First-principles data

Formula; Space group; System; Theory; Remark; Result
TaN; P-62m; interstitial P, P takes a site of N and pushes that atom out, under 1 bar each of PH3 and H2, if no compound forms; r²SCAN; "not checked against measurements; the small cell strains the interstitial, raising its energy"; "log₁₀ ceq (dissolved P atoms per host atom, T = 100 °C) -63.8; log₁₀ ceq (dissolved P atoms per host atom, T = 400 °C) -35.1; log₁₀ ceq (dissolved P atoms per host atom, T = 800 °C) -21.7"
O vacancy near the interface of SiO2 on polar 4H-SiC surfaces; -; 3.1 Å into the amorphous SiO2 from interface 1, the Si face, (0001), of 4H-SiC against SiO2, total charge 0, reaction: Si-Si + NH3 → Si-NH2 + H-Si; HISS + transition-state theory with a kT/h prefactor; "one path at one site in one model; the bonds that change differ from those named; an end point may not be fully relaxed; the products have a lower arrangement; not checked against measurements"; "common logarithm of the zero-point-corrected back-reaction rate in s⁻¹ at 125 °C -13.5; common logarithm of the zero-point-corrected back-reaction rate in s⁻¹ at 400 °C -2.5"